Calculated properties

MoO2Br on the Si-terminated (110) surface of Mo3Si by rev-vdW-DF2 → minimum adsorbate–surface Mo–Si distance 2.46 Å, shortest bond from adsorbate Mo to surface Mo 2.66 Å, minimum adsorbate–surface Br–Si distance 2.88 Å, minimum adsorbate–surface Br–Mo distance 3.11 Å, minimum adsorbate–surface O–Si distance 1.72 Å, minimum adsorbate–surface O–Mo distance 2.22 Å
amorphous InGaZnO4 of low density (5.24 g/cm³), O atom (neighbours Ga at 1.86 Å (which has 4 O), In at 2.08 Å (4 O), In at 2.12 Å (5 O); 2.5 Å from the defect) at an O vacancy (charge +1; the missing O was bonded to 1 In and 2 Zn; nearest metals Zn at 2.0 Å, In at 2.2 Å, Zn at 2.9 Å, Ga at 3.1 Å and Ga at 3.3 Å) by LAK on r2SCAN geometries (remark: not checked against measurements; a learned potential made the glass; it may ionize in a larger cell; this form is never the stable one in HSE06) → ¹⁷O isotropic hfcc -111 MHz, ¹⁷O hyperfine principal value (smallest in magnitude) -105 MHz, principal ¹⁷O hyperfine coupling constant of intermediate magnitude -105 MHz, ¹⁷O hyperfine coupling A_zz (largest-magnitude principal value) -122 MHz